Sc4RuPt3 (P4/mmm), (001) surface, ending in half a plane of Pt over Sc, Pt, Sc and Ru; r2SCAN; work function 4.5 eV